DFT results

## ZnHg₃Cd₂Se₃Te₃ (Cm, no. 8)
r²SCAN+rVV10 results
remark: doubtful: it includes the strain energy of another functional's geometry
energy of mixing from Cd5ZnSe3Te3 and Hg5ZnSe3Te3 in the Cm structure: -1.460 meV/atom